| Crystal | Symmetry | System | Functional | Remark | Result |
|---|---|---|---|---|---|
| Ca3Mg2Ag | C2/m | neutral Mg-on-Ca antisite (next to 3 Ag, 6 Ca and 5 Mg), 36-atom cell | HSE12 | - | DOS near EF (about ±0.4 eV) 0.577 states/eV per atom |
| Y4CuSeS2 | P2/m | Ta substituting for Y (next to 2 Cu, 3 S and 1 Se), 1 in 16 | PBEsol | - | DOS near EF (about ±0.4 eV) 0.509 states/eV per atom |
| RuPt6Pd | P4/mmm | neutral Pt vacancy (next to 2 Pd, 8 Pt and 2 Ru), 32-atom cell | r²SCAN+SOC | - | DOS near EF (about ±0.4 eV) 1.249 states/eV per atom |
| monoclinic ordered Zr0.75Ti1.25Si | Pm | - | BLYP | - | DOS near EF (about ±0.4 eV) 0.710 states/eV per atom |
| monoclinic Ti2V6C4AsP3 | Cm | - | r2SCAN | doubtful: the average over energy may be far from the value at the Fermi level itself, and can even change the other way | DOS near EF (about ±0.4 eV) 0.389 states/eV per atom |
| La5YIn6 | Immm | - | MS-PBEl | - | DOS near EF (about ±0.4 eV) 0.678 states/eV per atom |
| tetragonal strontium rhodium cobalt silicide Sr2RhCoSi2 | P-4m2 | Pb(Si), 25% Pb doping | HSE06 | - | DOS near EF (about ±0.4 eV) 0.416 states/eV per atom |
| orthorhombic hafnium molybdenum silicide HfMoSi | Pnma | V(Mo)[0], calculated in a cell of 24 atoms | r2SCAN | - | DOS near EF (about ±0.4 eV) 0.384 states/eV per atom |
| tetragonal intermetallic TiMoAl4 | I-4m2 | W(Mo), on 1 of 4 sublattice sites | OFR2 | - | DOS near EF (about ±0.4 eV) 0.607 states/eV per atom |
| orthorhombic yttrium cobalt silicide Y5Co2Si | Fmmm | La(Y) (5-fold site), on 1 of 20 sublattice sites | r2SCAN | - | DOS near EF (about ±0.4 eV) 0.894 states/eV per atom |
| hexagonal intermetallic MoIr3 | P6_3/mmc | Be(Ir), on 1 of 18 sublattice sites | HSE06 | - | DOS near EF (about ±0.4 eV) 0.472 states/eV per atom |
| rhombohedral intermetallic CaPdAgZn | R3m | Cu(Pd), on 1 of 8 sublattice sites | r2SCAN | - | DOS near EF (about ±0.4 eV) 0.381 states/eV per atom |
| cubic zirconium bismuth antimonide Zr6BiSb | Pm-3 | As(Bi), on 1 of 4 sublattice sites | r²SCAN+SOC | - | DOS near EF (about ±0.4 eV) 1.200 states/eV per atom |
| Cu3Au-type Pt3Sn | - | W(Sn), on 1 of 8 sublattice sites | r²SCAN+rVV10+SOC | - | DOS near EF (about ±0.4 eV) 0.410 states/eV per atom |
| orthorhombic intermetallic YZrZn | Cmcm | Hf(Zr), on 1 of 12 sublattice sites | r2SCAN | - | DOS near EF (about ±0.4 eV) 0.782 states/eV per atom |
| tetragonal intermetallic Sr2PtZn3Ga4 | P-4m2 | - | rVV10 | - | DOS near EF (about ±0.4 eV) 0.451 states/eV per atom |
| monoclinic hafnium molybdenum silicide Hf2Mo3Si4 | P2_1/c | - | r²SCAN+SOC | - | DOS near EF (about ±0.4 eV) 0.519 states/eV per atom |
| TaVB3 | Cmcm | neutral B-on-V antisite, 50-atom cell | HSE06 | - | DOS near EF (about ±0.4 eV) 0.238 states/eV per atom |
| tetragonal intermetallic Fe3Co3Pt2Ni2 | P4mm | Co(Pt)[0] (next to 8 Ni and 4 Pt), calculated in a cell of 40 atoms | PBEsol | - | DOS near EF (about ±0.4 eV) 1.005 states/eV per atom; degree of spin polarisation around EF -52.40 %; total spin magnetic moment of the cell 63.52 μ_B; highest spin magnetic moment among all atomic sites 2.870 μ_B |
| triclinic gold indium antimonide Au5In6Sb4 | P1 | V(Au)[0] (site 4 of 5), calculated in a cell of 30 atoms | HSE06 | - | DOS near EF (about ±0.4 eV) 0.332 states/eV per atom |
| rhombohedral titanium vanadium molybdenum carbide Ti2VMoC4 | R3m | W(V), on 1 of 4 sublattice sites | PBEsol | - | DOS near EF (about ±0.4 eV) 0.360 states/eV per atom |
| tetragonal Ta3Nb4CN6 | I4mm | O(N) (site 3 of 6), 16.7% O doping | r²SCAN+SOC | - | DOS near EF (about ±0.4 eV) 0.406 states/eV per atom |
| monoclinic La2Ru2CGe2 | C2/m | Y(La), on 1 of 8 sublattice sites | HSE06 | - | DOS near EF (about ±0.4 eV) 0.350 states/eV per atom |
| cubic intermetallic YScPt2 | Fm-3m | Hf(Sc), on 1 of 8 sublattice sites | WC | - | DOS near EF (about ±0.4 eV) 0.631 states/eV per atom |